With r²SCAN, we obtain for La3Au2Sn4 (C2/m) an average volume of lanthanum atoms by Bader partitioning of 24.4 Å^3, an average volume of gold atoms by Bader partitioning of 29.3 Å^3 and an average volume of tin atoms by Bader partitioning of 30.5 Å^3.
Calculations on Ba2CaCu2MoO8 (P4/mmm, tetragonal) with r2SCAN+U yield a Ba 5d PDOS at E_F (states/eV/Ba atom) of 0.003, a Ca 3d PDOS at E_F (states/eV/Ca atom) of 0.004, a Cu 3d PDOS at E_F (states/eV/Cu atom) of 0.13, a Mo 4d PDOS at E_F (states/eV/Mo atom) of 0.20 and an O 2p PDOS at E_F (states/eV/O atom) of 0.12.
With r2SCAN+rVV10, we obtain for CsTlHgCl6 (P312, trigonal) an in-plane (ab) hole effective mass of 8.1 m₀ and a m*_h,∥c of 30 m₀.
Calculations on Y2RhIn8 (P4/mmm, tetragonal) with r²SCAN yield a ratio of absorption cross-section to particle volume for a small sphere suspended in water at wavelengths of 400 to 700 nm of 14 μm²/μm³ and a ratio of absorption cross-section to particle volume for a small sphere suspended in water at wavelengths of 700 to 1350 nm of 4.0 μm²/μm³.
Calculations on Li2PuTiF8 (I-4, tetragonal) with r2SCAN+U yield a magnetization of 0.50 T.
With r²SCAN, we obtain for Ta2FeRh9 (P4/mmm) a V/N of 14.1 Å^3/atom.
With r²SCAN, we obtain for NaGaOSe (Pmc21) a Se-site V_zz of -22.3 ×10²¹ V/m² and an electric field gradient asymmetry η at the selenium nucleus of 0.62.
With r2SCAN+U, we obtain for SrCr2(P2O7)2 (P-1, triclinic) a bulk modulus B_0 of 84 GPa.
Calculations on K5As3O10 (P212121, orthorhombic) with r²SCAN yield a first-neighbor distance r(As–O) of 1.64 Å and a first-neighbor distance r(K–O) of 2.63 Å.
With r²SCAN, we obtain for Sr3Al2Ge4 (C2/m) an elastic constant C46 of 8.2 GPa.
With r²SCAN, we obtain for SrRuSi2 (P21/m, monoclinic) an electronic density of states at the Fermi level N(E_F) of 0.38 per eV per atom.
With r²SCAN, we obtain for La2Fe3Si5 (Ibam, orthorhombic) a La-site V_zz of -3.54 ×10²¹ V/m², an electric field gradient asymmetry η at the lanthanum nucleus of 0.32, an abs(C_Q) for La of 17.7 MHz and a highest nuclear quadrupole resonance frequency of lanthanum of 3.74 MHz.
With r2SCAN+rVV10, we obtain for SrCu2SnSe4 (copper strontium tin selenide) (I222, orthorhombic) a first-neighbor distance r(Cu–Se) of 2.31 Å, a first-neighbor distance r(Sn–Se) of 2.55 Å and a first-neighbor distance r(Sr–Se) of 3.28 Å.
With r2SCAN+rVV10 shifted to the HSE06 gap, we obtain for C8H12Cl2N6O4 (C2/c) a refractive index n_b at 589 nm of 1.87, an index of refraction for c-polarized light (589 nm) of 1.88 and a refractive index n at 589 nm for polarisation normal to (100) of 2.24.
Calculations on BaAl2Te4 (Cccm, orthorhombic) with r2SCAN+rVV10 yield a calculated band gap of 1.96 eV.
With r²SCAN, we obtain for SrIr2InSn (P4/nmm, tetragonal) an imaginary part of the interband dielectric function at 3 eV of 9.8 and an imaginary part of the interband dielectric function at 5 eV of 4.9.